Computed values

We ran DFT-PBE on a sheet of PtS2 and found that its CBM depth below vacuum is 4.62 eV.

We ran DFT-PBEsol on a 2D slab of In2Ga2SSe3 (in-plane strain: +0.75%, biaxial) (remark: doubtful) and found that its CBM depth below vacuum is 4.33 eV.

When a 2D slab of ZrTiP2Cl2 (in-plane strain: +2%, biaxial) is calculated with DFT-r2SCAN (remark: doubtful), the CBM depth below vacuum is 5.66 eV.

When a 2D slab of ordered Sb2Se2.5S0.5 (uniaxially strained in-plane by +1.6%, normal to a shortest lattice vector, remaining dimensions unchanged) is calculated with DFT-PBEsol, the CBM depth below vacuum is 4.77 eV.

When a sheet of InOCl is calculated with DFT-PBE, the CBM depth below vacuum is 4.58 eV.

We ran DFT (LDA) on a sheet of ZnPbO2 (remark: doubtful) and found that its CBM depth below vacuum is 2.41 eV.

When a 2D slab of magnesium iodide MgI2 is calculated with MS2, the CBM depth below vacuum is 2.49 eV.

We ran HSE06@PBE on a 2D slab of LaYGeI2 (in-plane strain: +1.5%, biaxial) (remark: doubtful) and found that its CBM depth below vacuum is 4.18 eV.